Simulation summary

- a Si vacancy near the interface of SiO2 on Si(001) (model 3), 3.4 Å into the Si from interface 1: r2SCAN (remark: one site in one model; shallow levels aren't counted; a nearby site is lower; a lower state of another sort isn't counted; includes a wider rearrangement of the stack) charge state of lowest formation energy with EF at the silicon valence band edge 0.00 e, q(EF = EC), Si -1 e
- V_N near the Si4O5N2/Si(001) interface, 3.0 Å from interface 2 in a-Si4O5N2, coordinated by 3 Si: r2SCAN (remark: one site in one model; shallow levels aren't counted; the defect moves or rebonds away from this site) charge state of lowest formation energy with EF at the silicon valence band edge 1 e, q(EF = EC), Si -1 e
- interstitial H near the interfaces of the Si(001)/SiO2/HfO2 stack, within the amorphous SiO2 layer, 0.2 Å from its boundary with the upper (001) face of Si (interface 1), q = +1: bound to 2 Si, q = -1: bound to 1 Si: TASK (remark: one site in one model; shallow levels aren't counted; its depth differs with its charge) charge state of lowest formation energy with EF at the silicon valence band edge 1 e, q(EF = EC), Si -1 e
- V_N near the Si3N4/Si(111) interface, 2.9 Å from interface 2 in a-Si3N4, coordinated by 3 Si: HISS (remark: one site in one model; shallow levels aren't counted; includes a wider rearrangement of the stack) charge state of lowest formation energy with EF at the silicon valence band edge 1 e, q(EF = EC), Si -1 e
- interstitial H near the interfaces of the Si(001)/SiO2/Hf0.5Zr0.5O2 stack, 1.4 Å into the amorphous Hf0.5Zr0.5O2 from interface 3, the second interface of SiO2 with Hf0.5Zr0.5O2, bonded to 1 O at charge +1, bonded to 2 Hf + 1 Zr at charge -1: HISS (remark: one site in one model; shallow levels aren't counted; includes a wider rearrangement of the stack; its depth differs with its charge) charge state of lowest formation energy with EF at the silicon valence band edge 1 e, q(EF = EC), Si -1 e
- V_O near the Al2O3/Si(001) interface, 3.8 Å into amorphous Al2O3 from interface 2, the lower (001) face of Si against Al2O3, site bonded to 3 Al: HSE06 (remark: one site in one model; shallow levels aren't counted; includes a wider rearrangement of the stack; a lower structure may be missing) charge state of lowest formation energy with EF at the silicon valence band edge 2 e, q(EF = EC), Si 0.00 e
- V_O–H complex near the Si(001)/HfO2 interface, 0.3 Å into the amorphous HfO2 from interface 1, the upper (001) face of Si against HfO2: HISS (remark: one site in one model; shallow levels aren't counted; the passivant doesn't stay bonded at the defect; includes a wider rearrangement of the stack; its depth differs with its charge) charge state of lowest formation energy with EF at the silicon valence band edge 3 e, q(EF = EC), Si -1 e